DFT results

1. Mg2PdSn2 (I41/amd), (101) surface, 9.1 Å film: r2SCAN meta-GGA work function φ 3.79 eV
2. tetragonal Zr₃Fe (P4/mmm), (110) surface, 6.8 Å film: r2SCAN meta-GGA density of states N(E) averaged over approximately E_F ± 0.2 eV 0.878 states/eV per atom, spin polarisation in the vicinity of the Fermi level -13.76 %